Simulation summary

Crystal  Symmetry  Functional  Pressure shift rate of the highest-frequency vibrational mode [cm-1/GPa]  −d ln ω_max/d ln V  Minimum mode Grüneisen parameter for frequencies at or above 50 cm-1  Bulk modulus B [GPa]
Cu2CdSnSe2S2  Fmm2  DFT-r2SCAN  7.1  1.49  -2.3  66